* Au(001) on W-ended WC(0001) (tungsten carbide structure): r²SCAN+rVV10 ideal work of separation (W_sep) 4.14 J/m², Wad (capped at 2γ_metal) 2.79 J/m², Young–Dupré contact angle 0 deg, separation between the metal and substrate slabs 2.20 Å
* orthorhombic TaVO5(100)/rhombohedral MgAl2Se4(0001) junction: r²SCAN+rVV10 separation work 0.0833 J/m², shortest film–substrate distance 2.03 Å, interface dipole potential 0.896 eV
* cubic Pt(111)/hexagonal NdGa2(0001) junction, fit 2: r²SCAN+rVV10 separation work 4.25 J/m², shortest film–substrate distance 2.71 Å, work function of Pt minus that of NdGa2 2.22 eV
* monoclinic NbSb2(20-1)/orthorhombic NbB(111) junction: r²SCAN+rVV10 separation work 2.39 J/m², shortest film–substrate distance 2.39 Å, work function of NbSb2 minus that of NbB 0.571 eV
* cubic Na(110)/hexagonal Tc(0001) junction, fit 3: r²SCAN+rVV10 separation work 1.44 J/m², shortest film–substrate distance 2.91 Å, work function of Na minus that of Tc -1.82 eV
* hexagonal MoTe2(0001)/orthorhombic Al4CO4(110) junction: r²SCAN+rVV10 separation work 0.275 J/m², shortest film–substrate distance 2.92 Å, interface dipole potential -0.474 eV
* hexagonal SrCuAs(0001)/rhombohedral LaCuO2(01-12) junction: r²SCAN+rVV10 separation work 0.628 J/m², shortest film–substrate distance 2.38 Å, interface dipole potential -0.339 eV
* orthorhombic NiSb2(110)/W(110) (Im-3m) junction: r²SCAN+rVV10 separation work 3.38 J/m², shortest film–substrate distance 2.58 Å, work function of NiSb2 minus that of W -0.281 eV
* monoclinic BiO2(100)/orthorhombic Ta3N5(110) junction: r²SCAN+rVV10 separation work 0.787 J/m², shortest film–substrate distance 1.87 Å, interface dipole potential -1.60 eV
* Pm-3m TiIr3(100) on Fm-3m TiN(100): r²SCAN+rVV10 separation work 2.86 J/m², shortest film–substrate distance 2.25 Å, work function of TiIr3 minus that of TiN 2.32 eV
* Pbam PbZrO3(011) on 6H SiC(10-10): r²SCAN+rVV10 separation work 2.46 J/m², shortest film–substrate distance 1.49 Å, interface dipole potential -0.901 eV
* cubic Pt(111)/rhombohedral LaAlO3(0001) junction: r²SCAN+rVV10 (remark: this method failed a lab check: work of separation) separation work 1.02 J/m²